First-principles data

Lu$_{4}$SnGeTe$_{2}$ in I-4
functional: HISS+SOC
remark: doubtful: it includes the strain energy of another functional's geometry
mixing enthalpy with respect to I-42d Lu$_{2}$GeTe and I-42d Lu$_{2}$SnTe: 0.631 meV/atom